Calculated properties

We ran optB88-vdW//r2SCAN+rVV10 on the reaction O-H* + Ru(acac)3 → O-Ru(acac)2* + Hacac (Ru(acac)3 = tris(acetylacetonato)ruthenium) at a full inhibitor layer of acetic acid (bound by AcOH + OH* → C2H3O2* + H2O; 3.4 per nm²), less one molecule per cell, on amorphous SiO$_{2}$ with 4.1×10¹⁴ OH/cm² (1.45 nm² cell) (remark: not checked against measurements; one patch of a glass that a learned potential made; the slab has a lower form; the top may be a constrained point on the way into the layer) and found that its transition-state energy referenced to the reactants at infinite separation is 0.10 eV.
We ran r2SCAN+rVV10 on the reaction [C4H10N]* + HfCl4 → Cl* + [C4H10N]HfCl3 at a full inhibitor layer of butylamine (bound by BuNH2 + OH* → C4H10N* + H2O; 4.2 per nm²) on amorphous HfO$_{2}$ with 6.7×10¹⁴ OH/cm² (1.19 nm² cell) (remark: not checked against measurements; one patch of a glass that a learned potential made) and found that its transition-state energy referenced to the reactants at infinite separation is 0.04 eV, its E$_{a}$ from the adsorbed state is 0.82 eV, its energy of the adsorbed products relative to the separated reactants is -0.32 eV and its overall reaction energy, separated reactants to separated products is 0.33 eV.
When the reaction Ru(tmm)(CO)3 → Ru(CO)3* + tmm* (Ru(tmm)(CO)3 = tricarbonyl(trimethylenemethane)ruthenium) at a full inhibitor layer of hexanethiol (bound by HexSH → C6H13S* + ½ H2; 6.1 per nm²), less one molecule per cell, on clean (111) surface of copper (1.48 nm² cell) is calculated with optB88-vdW//r2SCAN+rVV10 (remark: not checked against measurements; a surface atom is drawn up, over an unknown barrier; from a constrained structure, not a true saddle), the transition-state energy referenced to the reactants at infinite separation is 3.36 eV, the E$_{a}$ from the adsorbed state is 4.11 eV and the shift of the transition-state energy by the inhibitor, inhibited less uninhibited surface, each at its best site is 3.46 eV.
We ran r2SCAN+rVV10 on the reaction MoO2Cl2 → MoO2Cl* + Cl* at a full inhibitor layer of methanethiol (bound by MeSH → CH3S* + ½ H2; 7.8 per nm²), less one molecule per cell, on clean (110) surface of molybdenum (1.54 nm² cell) (remark: not checked against measurements) and found that its transition-state energy referenced to the reactants at infinite separation is -0.68 eV and its E$_{a}$ from the adsorbed state is 1.95 eV.